DFT results

PBEsol predicts that scandium at the zirconium position in CaZrMn4Si4 (P4/mmm, no. 123) (1 out of 4) has a density of states N(E) averaged over approximately E_F ± 0.4 eV of 0.625 states/eV per atom, a spin polarization ratio near the Fermi energy of 3.71 %, a M_tot per cell of 29.18 μ_B and a largest local spin magnetic moment μ_spin of 1.868 μ_B.
LAK predicts that Au substituting for Ni (6-fold site) in HfNiAl (P-62m) (1 in 9) has a density of states N(E) averaged over approximately E_F ± 0.4 eV of 0.379 states/eV per atom.
r2SCAN gives a neutral vacant molybdenum site (next to 3 N) in Ti2Mo6CN3 (C2, no. 5) (calculated in a cell of 36 atoms) a density of states N(E) averaged over approximately E_F ± 0.4 eV of 0.490 states/eV per atom.
r2SCAN predicts that chromium at the tungsten position (site 2 of 3) in TiW7 (P-4m2, no. 115) (1 out of 28) has a density of states N(E) averaged over approximately E_F ± 0.4 eV of 0.643 states/eV per atom.
LDA predicts that Li substituting for W in HfWSi (Pnma) (1 in 8) has a density of states N(E) averaged over approximately E_F ± 0.4 eV of 0.377 states/eV per atom.
optB88-vdW gives orthorhombic copper germanium selenide a density of states N(E) averaged over approximately E_F ± 0.4 eV of 0.211 states/eV per atom.
WC predicts that Ca3Mg8La (R3m, no. 160) has a density of states N(E) averaged over approximately E_F ± 0.4 eV of 0.752 states/eV per atom.
vdW-DF-C09 predicts that Y2Rh5As2 (P4/mmm, no. 123) has a density of states N(E) averaged over approximately E_F ± 0.4 eV of 0.559 states/eV per atom.
PBEsol gives ruthenium at the rhodium position in ScHfIrRh (F-43m, no. 216) (1 out of 8) a density of states N(E) averaged over approximately E_F ± 0.4 eV of 0.607 states/eV per atom.
HSE06 gives a neutral cobalt antisite on the iridium site in Fe4IrCoSi2 (P-4m2, no. 115) (calculated in a cell of 32 atoms) a density of states N(E) averaged over approximately E_F ± 0.4 eV of 0.276 states/eV per atom, a spin polarization ratio near the Fermi energy of 2.74 %, a M_tot per cell of 48.07 μ_B and a largest local spin magnetic moment μ_spin of 3.169 μ_B.
PBEsol gives titanium at the tantalum position (14-fold site) in Ta3W2Mo4 (P-3m1, no. 164) (1 out of 12) a density of states N(E) averaged over approximately E_F ± 0.4 eV of 0.521 states/eV per atom.
r2SCAN+SOC gives bismuth at the germanium position (site 1 of 2) in Pd2Ge (P31m, no. 157) (1 out of 9) a density of states N(E) averaged over approximately E_F ± 0.4 eV of 0.209 states/eV per atom.